Calculated properties

crystal & symmetry & system & theory & remark & result \\
\hline
hexagonal gallium nitride & - & hydrogen-vacancy pair ($\mathrm{H_{i}}$–$\mathrm{Vac_{N}}$), charge +2, C3v symmetry, local vibrational mode: the 2nd highest of 2 & HSE06 at r2SCAN's lattice & the H fills the vacancy; may lie within the host's longitudinal optical band & ω$_{harm}$ (72-site cell, 1 k-point) 772 cm⁻¹ \\
beta-silicon nitride & - & vacancy-magnesium pair ($\mathrm{Vac_{N}}$–$\mathrm{Mg_{Si}}$), charge -1, Cs symmetry, local vibrational mode: the 2nd highest of 2, mostly of atoms other than the defect's Mg & RPBE at r2SCAN's lattice & may lie within the host's longitudinal optical band & vibrational frequency in the harmonic approximation 1172 cm⁻¹ \\
Ge(110) surface with all other sites capped by H & - & band of the bend of GeH bonded to three Ge (2 modes per cell) at the reacting site before the step GeH4(g) → GeH3* + H* (at two bonded surface atoms (bare Ge and bare Ge)), 1.4 nm² cell & DFT (PBEsol) & - & intensity-weighted band centre (harmonic) 545 cm⁻¹ \\
hydroxylated α-Al2O3(0001), with 15.3 bridging OH per nm² & - & band of the umbrella of CH3 bonded to Si (2 modes per cell) at the reacting site after the step O-H* + SiMe2(NMe2)2 → O-SiMe2(NMe2)* + HNMe2, 1.4 nm² cell & DFT (PBEsol) & such values missed their lab check in r2SCAN+rVV10; the product may have lower forms & intensity-weighted band centre (harmonic) 1187 cm⁻¹ \\
4H-silicon carbide & - & phosphorus-carbon pair ($\mathrm{P_{Si}}$–$\mathrm{C_{Si}}$), 4H polytype, charge +1, C1 symmetry, local vibrational mode: the 2nd highest of 7, mostly of atoms other than the defect's C and P, in a phonon gap & DFT (r2SCAN) & its lab check passed, but had no case like this & vibrational frequency in the harmonic approximation 714 cm⁻¹; vibrational frequency in the harmonic approximation with the defect's C labelled as ¹³C rather than ¹²C 713 cm⁻¹ \\
Si(100)-(2×1), with one OH and one H on each dimer, and every OH on the same side of the row & - & band of the Si-H stretch of SiH bonded to three Si (one mode per cell) at the reacting site before the step O-H* + HfCl4 → O-HfCl3* + HCl, 1.2 nm² cell & r2SCAN+rVV10 & - & vibrational frequency in the harmonic approximation 2149 cm⁻¹; anharmonicity-corrected wavenumber (Morse model) 2067 cm⁻¹; harmonic vibrational frequency upon H-to-D isotopic substitution 1545 cm⁻¹ \\
hydroxylated bixbyite In2O3(111), with 3.4 bridging OH per nm² & - & band of the symmetric Mo-O stretch of O bonded to In and Mo (mixed with the skeletal bend at In bonded to six O; one mode per cell) at the reacting site after the step O-H* + MoO2Cl2 → O-MoO2Cl* + HCl, 1.8 nm² cell & rev-vdW-DF2 & such values missed their lab check in r2SCAN+rVV10; the product may have lower forms & vibrational frequency in the harmonic approximation 934 cm⁻¹ \\
bare AlN(10-10) & - & band of the symmetric C-H stretch of CH3 bonded to Si (2 modes per cell) at the reacting site after the step SiMe3(NMe2) → SiMe3* + NMe2*, 0.9 nm² cell & r2SCAN+rVV10 & the product may have lower forms & intensity-weighted band centre (harmonic) 3010 cm⁻¹; anharmonicity-corrected wavenumber (Morse model) 2883 cm⁻¹; harmonic vibrational frequency upon H-to-D isotopic substitution 2166 cm⁻¹ \\
monoclinic hafnium oxide & P2$_1$/c & nitrogen-hydrogen pair ($\mathrm{N_{i}}$–$\mathrm{H_{i}}$), charge 0, C1 symmetry, local vibrational mode: the highest of 4, mainly a stretch of N-H & HSE06 at r2SCAN's lattice & - & vibrational frequency in the harmonic approximation 3452 cm⁻¹ \\
pristine Mo(110) & - & band of the up-and-down vibration of H bonded to three Mo (mixed with the in-plane vibration of H bonded to three Mo; one mode per cell) at the reacting site before the step Br* + H* → HBr (earlier: HBr dissociates at a bond to H), 1.1 nm² cell & rev-vdW-DF2 & such values missed their lab check in r2SCAN+rVV10 & vibrational frequency in the harmonic approximation 1157 cm⁻¹ \\
pristine Ru(0001) & - & band of the O-C stretch of CH3 bonded to O (mixed with the skeletal bend at Ru bonded to O and 9 Ru; one mode per cell) at the reacting site before the step OMe* + H* → MeOH (earlier: MeOH dissociates at a bond to H), 1.0 nm² cell & r2SCAN+rVV10 & such values missed their lab check in r2SCAN+rVV10 & vibrational frequency in the harmonic approximation 1012 cm⁻¹; harmonic vibrational frequency upon H-to-D isotopic substitution 996 cm⁻¹ \\
α-quartz SiO2 & P3221 & C on Si's site next to Ga on Si's site, charge 0, C1 symmetry, local vibrational mode: the 2nd highest of 2 & DFT (r2SCAN) & its lab check passed, but had no case like this & vibrational frequency in the harmonic approximation 1393 cm⁻¹; vibrational frequency in the harmonic approximation with the defect's C labelled as ¹³C rather than ¹²C 1360 cm⁻¹; ω$_{harm}$ (¹⁶O→¹⁸O, one O at 1.30 Å from defect C) 1380 cm⁻¹ \\
zinc-blende SiGe & F$\bar{4}$3m & oxygen interstitial defect ($\mathrm{O_{i}}$), an ordered alloy, charge 0, Cs symmetry, local vibrational mode: the 2nd highest of 2 & PBEsol at r2SCAN's lattice & - & ω$_{harm}$ (64-site cell, 1 k-point) 482 cm⁻¹ \\
IGZO & P2/m & oxygen-hydrogen pair ($\mathrm{O_{i}}$–$\mathrm{H_{i}}$), Ga and Zn ordered in rows, charge -1, C1 but nearly Cs symmetry, local vibrational mode: the 2nd highest of 4 found about its light atoms, a bend or wag of H across its bond to O & PBEsol at r2SCAN's lattice & the defect has a further local mode, which wasn't calculated & vibrational frequency in the harmonic approximation 806 cm⁻¹ \\
gaseous SiCl(SH)⁻ & - & doublet, anion of: chloro(sulfanyl)silicon & ωB97X-D3(BJ) & - & harmonic vibrational wavenumber (mode 1 of 6, in increasing order) 135 cm⁻¹; harmonic vibrational wavenumber (mode 2 of 6, in increasing order) 205 cm⁻¹; harmonic vibrational wavenumber (mode 3 of 6, in increasing order) 371 cm⁻¹; harmonic vibrational wavenumber (mode 4 of 6, in increasing order) 408 cm⁻¹; harmonic vibrational wavenumber (mode 5 of 6, in increasing order) 627 cm⁻¹; harmonic vibrational wavenumber (mode 6 of 6, in increasing order) 2698 cm⁻¹ \\
gaseous CHFCl & - & name: chlorofluoromethyl radical & ωB97X-D3(BJ) & - & harmonic vibrational wavenumber (mode 1 of 6, in increasing order) 413 cm⁻¹; harmonic vibrational wavenumber (mode 2 of 6, in increasing order) 716 cm⁻¹; harmonic vibrational wavenumber (mode 3 of 6, in increasing order) 868 cm⁻¹; harmonic vibrational wavenumber (mode 4 of 6, in increasing order) 1194 cm⁻¹; harmonic vibrational wavenumber (mode 5 of 6, in increasing order) 1310 cm⁻¹; harmonic vibrational wavenumber (mode 6 of 6, in increasing order) 3203 cm⁻¹ \\
wurtzite zinc oxide & - & hydrogen-copper pair ($\mathrm{H_{i}}$–$\mathrm{Cu_{Zn}}$), charge +1, Cs symmetry, local vibrational mode: the 2nd highest of 4, a bend or wag of H across its bond to O & RPBE at r2SCAN's lattice & - & vibrational frequency in the harmonic approximation 703 cm⁻¹ \\
β-gallium oxide & - & vacancy-nitrogen pair ($\mathrm{Vac_{Ga}}$–$\mathrm{N_{O}}$), charge +3, at a 4-fold site of Ga and a 3-fold site of O, C1 but nearly Cs symmetry, local vibrational mode: the 3rd highest of 3, mostly of atoms other than the defect's N & DFT (r2SCAN) & its lab check passed, but had no case like this; the defect's name may not fit its relaxed structure & vibrational frequency in the harmonic approximation 918 cm⁻¹; harmonic wavenumber after ¹⁴N → ¹⁵N isotopic substitution at the defect N atom 916 cm⁻¹ \\
gaseous HfClBr2⁺ & - & singlet, cation of: dibromochlorohafnium & ωB97X-D3(BJ) & - & harmonic vibrational wavenumber (mode 1 of 6, in increasing order) 59 cm⁻¹; harmonic vibrational wavenumber (mode 2 of 6, in increasing order) 77 cm⁻¹; harmonic vibrational wavenumber (mode 3 of 6, in increasing order) 95 cm⁻¹; harmonic vibrational wavenumber (mode 4 of 6, in increasing order) 299 cm⁻¹; harmonic vibrational wavenumber (mode 5 of 6, in increasing order) 324 cm⁻¹; harmonic vibrational wavenumber (mode 6 of 6, in increasing order) 448 cm⁻¹ \\
TiN(111), with a full layer of O in the places of the next N & - & band of the symmetric Ti-O stretch of O bonded to three Ti (mixed with the motion of the slab's own bonds; the 2nd highest in wavenumber of 3 such; 11 modes per cell), 0.9 nm² cell & DFT (PBEsol) & such values missed their lab check in r2SCAN+rVV10; an idealized termination & intensity-weighted band centre (harmonic) 535 cm⁻¹ \\
HZO & Pc & silicon-carbon pair ($\mathrm{Si_{Hf}}$–$\mathrm{C_{O}}$), polar orthorhombic phase, Hf and Zr in alternate (001) planes, charge +4, at a 4-fold site of O, C1 symmetry, local vibrational mode: the 2nd highest of 5, mainly a stretch of O-C & RPBE at r2SCAN's lattice & its lab check passed, but had no case like this & vibrational frequency in the harmonic approximation 1383 cm⁻¹ \\